DFT results

| formula | symmetry | case | functional | average electron effective mass [m₀] |
|---|---|---|---|---|
| In3N6Sc2Y | C2/m, no. 12 | +1.5% biaxial strain parallel to (010) | PBE | 0.21 |